Calculated properties

compound	symmetry	case	theory	remark	result
rhombohedral Cu2MoBr6	#148	nanosheet, 2 layers	HSE03	-	largest local spin magnetic moment μ_spin 1.787 μ_B
rhombohedral CoO8Cl2	#148	-	rVV10	-	calculated E_g 0.86 eV
C15 NbCo2	-	Zr replacing Co (Zr(Co)), 25% Zr	TM	-	density of states N(E) averaged over approximately E_F ± 0.4 eV 1.222 states/eV per atom
RaCd2P2	I4/mmm	neutral Cd vacancy, 25-atom cell, from the pure elements	DFT-r2SCAN	-	formation energy 1.65 eV
monoclinic ordered Y2NBr0.5Cl2.5	#8	-	SevenNet-l3i5+D3(BJ) (machine-learned potential)	-	transverse elastic wave velocity in the polycrystal 2.268 km/s; Debye temperature (elastic) 265.6 K
orthorhombic SrCa3FePtO8	#38	-	DFT-r2SCAN	-	E_f -2.31 eV atom⁻¹
TiTa2NbMo4	R-3m	(11-20) surface, 11.3 Å film	DFT-PBEsol	-	density of states N(E) averaged over approximately E_F ± 0.2 eV 0.922 states/eV per atom
HgB2SnO6	R-3	-	RPA@r2SCAN	-	E_f -1.97 eV atom⁻¹
B2NAs	C2	sheet, 1 layer	r2SCAN+D3(BJ)	-	ionization potential 5.40 eV
tetragonal V3Mo2Rh	#123	(101) facet, 5.7 Å film	DFT (LDA)	doubtful: it includes the strain energy of another functional's geometry	surface energy per unit area 3.41 J m⁻²
orthorhombic ordered Mo0.5W0.5Pd2	#59	-	DFT-r2SCAN	-	volumetric mass density 13.12 g/cm³; average nearest-neighbor distance 2.729 Å; unit-cell edge length a 2.755 Å; cell length b 3.940 Å; c 16.45 Å; average distance between Pd and its 12 nearest neighbours 2.762 Å
cubic AuInSn	#216	(110) facet, 7.0 Å film	DFT-r2SCAN	-	calculated E_g 0.00 eV
monoclinic FrRbCu2Te2	#8	(010) facet, 8.7 Å film	DFT-PBEsol	-	surface energy per unit area 0.40 J m⁻²
ramsdellite TiO2	#62	Mg replacing Ti (Mg(Ti)), 1 in 8	DFT-HSE06	-	energy of substitution 6.49 eV
monoclinic Cs2BeO2	#12	(010) facet, 8.8 Å film	DFT-HSE06	-	calculated lowest direct band-gap energy E_dir 2.895 eV
Bi2Se3O10	C2/c	Au substituting for Se (4-fold site), 1 in 6	MS1	doubtful: it includes the strain energy of another functional's geometry	energy of substitution 5.62 eV
hexagonal MgScAu2	#194	-	HSE03	-	density of states N(E) averaged over approximately E_F ± 0.4 eV 0.468 states/eV per atom
tetragonal Mo3Pt2Cu3	#115	-	DFT-r2SCAN	-	unit-cell edge length a 3.886 Å; c 7.462 Å
monoclinic AcLaTl2TeSe3	#6	-	DFT-PBEsol	-	hole effective mass m_h* harmonically averaged over directions 0.314 m_e; G_Hill 18.29 GPa; aggregate Young's modulus Y (VRH) 46.87 GPa; highest Γ-point phonon frequency of the simulation cell 143.7 cm⁻¹; ΔE_mix vs. P2/m AcLaTl2Se4 and P2/m AcLaTl2Te4 2.744 meV atom⁻¹; Poisson's ratio ν_H in the Hill approximation 0.281
rhombohedral B4P2AsSb	#160	-	r2SCAN+D4	-	cell volume per atom 13.6 A^3/atom
tetragonal NbAs	#109	Au replacing As (Au(As)), 1 in 18	DFT-HSE06	-	calculated energy of the lowest unoccupied state relative to the highest occupied state 0.000 eV
Cd3Hg2S4Se	I-4m2	(100) surface, 4.2 Å film	DFT-HSE06	-	calculated lowest direct band-gap energy E_dir 2.288 eV
tetragonal LaZn2Al2	#139	Hg replacing Al (Hg(Al)), 1 in 10	DFT (LDA)	-	density of states N(E) averaged over approximately E_F ± 0.4 eV 0.370 states/eV per atom
orthorhombic La3Ga3Al8	#71	Hg replacing Ga (Hg(Ga)) (10-fold site), 1 in 9	DFT-PBEsol	-	energy of substitution 0.03 eV
tetragonal Hf8B3C5	#139	-	DFT-r2SCAN	-	cell volume per atom 13.0 A^3/atom
hexagonal SrAgSi	#194	Ca replacing Sr (Ca(Sr)), 1 in 8	DFT-PBEsol	-	density of states N(E) averaged over approximately E_F ± 0.4 eV 0.703 states/eV per atom
monoclinic Bi5SbS9	#8	-	r2SCAN+D3(BJ)	-	average distance between S and its 3 nearest neighbours 2.788 Å
monoclinic ordered MoS0.25SeTe0.75	#8	neutral antisite Mo on the Se sublattice (Mo(Se)) (site 4 of 4), 24-atom cell	r2SCAN+rVV10	-	calculated widest band gap in the vicinity of the Fermi level 0.330 eV; calculated energy of the lowest unoccupied state relative to the highest occupied state 0.330 eV
trigonal AuPd2InSn2	#164	(10-10) facet, 11.9 Å film	PET-OMat-S (machine-learned potential)	-	surface energy per unit area 0.59 J m⁻²
Zr2NbSe6	-	Te replacing Se (Te(Se)) (next to 1 Nb and 2 Zr) in a sheet, 1 in 18	DFT-PBEsol	-	energy of substitution 0.74 eV
rhombohedral ordered Cd0.2Hg0.6Zn0.2Te	#160	(11-20) facet, 4.5 Å film	DFT-PBEsol	-	ionization potential 5.13 eV
rhombohedral InGa6As7	#160	neutral missing As atom (v(As)) (site 6 of 7), 42-atom cell, from the pure elements	DFT (LDA)	doubtful: it includes the strain energy of another functional's geometry	formation energy 3.24 eV